Crystal; Space group; System; Theory; Remark; Result
CoIr₄Zn; P4/mmm; at the lattice parameters of CoPt₄Zn; PBEsol; -; "density of states within about 0.2 eV of the Fermi level 1.032 states/eV per atom; spin polarisation near the Fermi level -0.04 %; largest spin moment on one atom 1.371 μB; orbital moment of the most magnetic element 0.093 μB"
Pt₃CuAl₄; Pmmm; -; AM05; -; volume 13.9 Å³/atom
TiMnAs; P6̄2m; ++− spin pattern; LDA+SOC; doubtful: the average over energy may be far from the value at the Fermi level itself, and can even change the other way; density of states within about 0.2 eV of the Fermi level 0.657 states/eV per atom
SnPbMg2Se2Te2; P3m1; -3% biaxial strain in the (0001) plane; PET-OMAD-S (machine-learned potential); -; volume 29.7 Å³/atom
BaNb₅O₈; P4/m; -; r2SCAN-L; -; volume 12.9 Å³/atom
Mg₃LuTe₄; Cmmm; -; HSE06; -; computed band gap 0.00 eV
PoBiBr; P3m1; -; rev-vdW-DF2; -; mean electron mass 0.11 m_e
Sc₈Pt₄Cu₂ZnCd; P2/m; (001) biaxial strain, ε = -0.8%; HSE06; -; volume 18.0 Å³/atom
Fe₆CoGe; P4/mmm; -; LDA; -; "density of states within about 0.2 eV of the Fermi level 0.950 states/eV per atom; spin polarisation near the Fermi level -18.79 %; largest spin moment on one atom 2.313 μB"
W₂Co₃Ag₃; Amm2; at 2.5 GPa; r²SCAN; -; "lattice constant a 4.315 Å; lattice constant b 5.334 Å; lattice constant c 9.886 Å; density 12.67 g/cm³; mean distance to the nearest neighbour 2.465 Å; shortest distance from Co to its first shell of neighbours 2.287 Å"
In₂Sb₂S₃Te₃; P2/m; -; r2SCAN+D3(BJ); -; "shortest distance from S to its first shell of neighbours 2.528 Å; longest distance from S to its first shell of neighbours 3.113 Å"
Nb3Au2; I4/mmm; -1.5% uniaxial strain along [001]; PET-OMAD-S (machine-learned potential); -; "energy relative to the unstrained cell 2.358 meV/atom; uniaxial stress, positive in tension -2.974 GPa"